Simulation summary

With DFT (r2SCAN), we obtain for Co3Sn2S2 (space group R-3m, no. 166) an enthalpy of formation of -0.29 eV atom⁻¹.
Calculations on TiNi2ZnSb2 (space group R3m, no. 160) with DFT (r2SCAN) yield an enthalpy of formation of -0.46 eV atom⁻¹.
Calculations on La2Cu2Pb (space group P4/mbm, no. 127) with DFT-PBE yield an enthalpy of formation of -0.36 eV atom⁻¹.
Calculations on SrBC2Cl (space group Ama2, no. 40) with DFT (r2SCAN) yield an enthalpy of formation of -1.07 eV atom⁻¹.
Calculations on Na5Fe6Ge2As4 (space group Cmm2, no. 35) with DFT (r2SCAN) yield an enthalpy of formation of -0.22 eV atom⁻¹.
Calculations on LaNi3Cu2Ge3 (space group Cmcm, no. 63) with DFT (r2SCAN) yield an enthalpy of formation of -0.43 eV atom⁻¹.
With vdW-DF3-opt2, we obtain for indium(II) selenide (space group P21/c, no. 14) an enthalpy of formation of -0.41 eV atom⁻¹. Experiment gives InSe (rhombohedral, R3m) a formation enthalpy of -118 kJ/mol (298 K).
Calculations on NaFe2O3 (space group P-1, no. 2) with DFT (r2SCAN) yield an enthalpy of formation of -1.61 eV atom⁻¹.
With DFT-PBE, we obtain for Eu3O3Br2 (space group R-3m, no. 166) an enthalpy of formation of -2.67 eV atom⁻¹.
Calculations on KNiO3 (space group P63/mmc, no. 194) with DFT (r2SCAN) yield an enthalpy of formation of -1.00 eV atom⁻¹.
Calculations on LaPtAs (space group P63/mmc) with r²SCANh yield an enthalpy of formation of -1.55 eV atom⁻¹.
With r²SCAN+rVV10, we obtain for GeTe (space group Cmc21) an enthalpy of formation of -0.01 eV atom⁻¹. Experiment gives GeTe (R3m) a formation enthalpy of -33.5 kJ/mol.
With DFT (r2SCAN), we obtain for Rb2FeF5 (space group P4/mmm, no. 123) an enthalpy of formation of -2.89 eV atom⁻¹.
Calculations on MnCo2B (space group Fm-3m, no. 225) with DFT-PBE yield an enthalpy of formation of 0.05 eV atom⁻¹.
Calculations on Ba2SiSe4 (space group P21/m, no. 11) with DFT (r2SCAN) yield an enthalpy of formation of -1.71 eV atom⁻¹.
With HSE06+D3, we obtain for NiInCl3 (space group Pm-3m, no. 221) an enthalpy of formation of -1.12 eV atom⁻¹.